Computed values

With PET-OMat-S (machine-learned potential), we obtain for the (110) surface of Zr3FeN (space group Cmcm) (6.2 Å film) a surface energy of 1.68 J m-2.
Calculations on the (110) surface of Co4Ga3Al (space group P4/mmm) (8.0 Å film) with HSE06 yield an E$_{vac}$ − E$_F$ of 4.77 eV.
Calculations on YTlSeTe (space group P$\bar{6}$m2) with HSE06 yield a cell length a of 4.286 Å, a cell parameter along the c axis of 16.05 Å, a density of 6.499 g/cm^3, a ⟨d$_{NN}$⟩ of 3.070 Å and a shortest interatomic distance d$_{min}$ of 2.898 Å.
Calculations on the (11$\bar{2}$0) face of SrHOBr (space group P6$_3$mc) (6.2 Å thick layer) with HSE06 yield a distance between the top and bottom atomic planes of the slab of 5.056 Å and a shortest interatomic distance d$_{min}$ of 0.959 Å.
With HSE06, we obtain for MnHg$_{15}$S$_{16}$ (space group I$\bar{4}$3m) a computed largest energy gap near the Fermi level of 0.444 eV, a computed electronic gap between occupied and empty levels of 0.444 eV and a maximum spin magnetic moment on a single atom of 4.439 μB.
Calculations on a neutral scandium-on-sulfur antisite defect in ScZrS (space group P4/nmm) (24-atom supercell, elemental reference states) with r²SCAN+SOC yield a ΔE$_f$ of 5.68 eV.
With r2SCAN, we obtain for HfZr$_4$Zn (space group P4/mmm) an electronic density of states near the Fermi level (within about 0.2 eV) of 1.235 states/eV per atom.
Calculations on gold replacing magnesium (13-fold site) in Mg$_6$CoSn$_2$ (space group P$\bar{6}$2m) (site fraction 1/18) with HSE06 (remark: doubtful: it includes the strain energy of another functional's geometry) yield a ΔE$_{sub}$ of -0.17 eV.
Calculations on BaNiAuP (space group P4/nmm) with PBEsol (remark: without LO-TO splitting) yield a highest optical phonon frequency at Γ of 329 cm⁻¹.
With PBEsol, we obtain for neutral interstitial nitrogen in CaPtAuAl$_2$ (space group P4/nmm) (30-atom supercell, elemental reference states) a ΔE$_f$ of 0.01 eV.
With PET-OMat-S (machine-learned potential), we obtain for a neutral Pd vacancy (12-fold site) in NpPd5Al2 (space group Fmmm) (32-atom cell, from the pure elements) a ΔE$_f$ of 1.65 eV.
With WC, we obtain for FeBi$_2$ (space group I4/mcm) an electronic density of states near the Fermi level (within about 0.2 eV) of 0.921 states/eV per atom, a spin polarisation in the vicinity of the Fermi level of -62.62 % and a maximum spin magnetic moment on a single atom of 2.571 μB.
Calculations on calcium replacing niobium in Nb$_2$AlC MAX phase (space group P6$_3$/mmc) (Ca doping level: 25%) with r2SCAN yield an electronic density of states near the Fermi level (within about 0.4 eV) of 0.506 states/eV per atom.
Calculations on a neutral tin monovacancy in YAu$_4$Sn (space group P4/mmm) (24-atom supercell, elemental reference states) with r2SCAN yield a ΔE$_f$ of 0.77 eV.
Calculations on SrLa$_2$Bi$_9$ (space group P4/mmm) with AM05 yield an electronic density of states near the Fermi level (within about 0.4 eV) of 0.518 states/eV per atom.
With r2SCAN, we obtain for NaCuF$_3$ (space group Pnma) (remark: doubtful) a reciprocal of the direction-averaged inverse hole effective mass of 7.287 mₑ.